Calculated properties

Crystal  Symmetry  System  Theory  Remark  Result  expt.
tetragonal Hf5CP4  I4/m  -  r2SCAN meta-GGA  -  density of states within about 0.4 eV of the Fermi energy 0.324 states/eV per atom  -
triclinic Sn2SiGeO8  P1  -  MACE-MPA-0+D3(BJ) (machine-learned potential)  -  Debye temperature (elastic) 308.4 K  -
(110)-oriented orthorhombic Ni2PtFe surface  Pmmm  6.2 Å film  DFT-LDA  -  calculated band gap 0.00 eV  -
trigonal Au3Li2Rb  P-3m1  -  PET-MAD-S 1.6 (machine-learned potential)  -  average volume per atom 23.3 Å³/atom  -
tetragonal SnPbO2  I-4m2  nanosheet, 2 layers  HSE06 hybrid DFT  -  calculated band gap 2.06 eV  -
InGa2AlO6  Cm  -  GGA-PBEsol  -  CBM effective mass 0.25 m_0  -
CuPt-ordered AlInP2  -  tin dopant on an aluminum site, 25% Sn  PBEsol+D3(BJ)  -  calculated widest band gap in the vicinity of the Fermi level 0.319 eV; calculated occupied-unoccupied gap 0.000 eV  Al0.5In0.5P (alloy, F-43m): smallest direct gap 2.61 eV (film, 6e+17 carriers per cm³, p-type cladding layer in laser structure, photoreflectance)
rhombohedral GeSb2Te4  R-3m  neutral germanium vacancy, 28-atom cell  r2SCAN+SOC  -  density of states within about 0.4 eV of the Fermi energy 0.435 states/eV per atom  -
rhombohedral TaScC2  R-3m  -  PET-MAD-S 1.6 (machine-learned potential)  -  min. optical phonon freq. at Γ (imag. as negative) 150.9 cm^-1  -
β-Si3N4  P63/m  (0001) surface, 7.3 Å film  PET-OMat-S (machine-learned potential)  -  specific surface energy 2.72 J/m2  Si3N4 (phase not stated): mean surface energy 1.8 J/m² (clean powder surface)
tetragonal ZnCd2Pt  P4/mmm  -  GGA-PBEsol  -  cell parameter a 3.499 Å; cell length c 5.635 Å; volumetric mass density 11.68 g/cm^3; mean NN distance 2.806 Å; mean separation ⟨d⟩ between cadmium and its 10 closest neighbors 2.841 Å  -
GaAl7As4Sb4  P1  -  PBE0@PBE  -  calculated widest band gap in the vicinity of the Fermi level 1.817 eV; calculated occupied-unoccupied gap 1.817 eV  -
(11-20)-oriented rhombohedral Ga4InAs4Sb surface  R3m  8.3 Å film  GGA-PBEsol  -  calculated smallest direct gap 1.004 eV  -
TaWMoAsP2  Cm  -  r2SCAN meta-GGA  doubtful: it includes the strain energy of another functional's geometry  energy relative to the composition-weighted average of TaWMoP3 and TaWMoAs3 in their Amm2 forms 17.69 meV per atom  -
(110)-oriented B1 MgO surface  -  16.5 Å film  rigid-ion Morse (force field)  -  specific surface energy 2.02 J/m2  MgO (Fm-3m): surface energy 1.2 J/m² (single crystal, solid-vapour)
(001)-oriented tetragonal AgMg2 surface  I4/mmm  5.0 Å film  r2SCAN+D3(BJ)  doubtful: it includes the strain energy of another functional's geometry  specific surface energy 0.99 J/m2  -